Calculated properties

crystal & method & remark & Ead at the lower side of the step edge (isolated-atom reference, negative = stable) [eV] \\
\hline
Sn monomer at a close-packed step on Nb(110) & RPBE & the same calculation in r2SCAN+rVV10 missed its lab check on metal adatoms; the slab's magnetism may be an artefact & -4.382 \\
lone Zn adatom on stepped Ag(111) at the B step (triangular microfacet) & r2SCAN+rVV10 & this method missed its lab check on metal adatoms & -1.719 \\
Zr monomer at a close-packed step on Pt(100) & r2SCAN+rVV10 & this method missed its lab check on metal adatoms; the adatom is metastable, as it's lower once it enters or rearranges the surface; the program warned about an electronic state & -9.565 \\
a single Fe adatom at an A step (with a square microfacet) of Re(0001) & PBEsol & the same calculation in r2SCAN+rVV10 missed its lab check on metal adatoms & -5.845 \\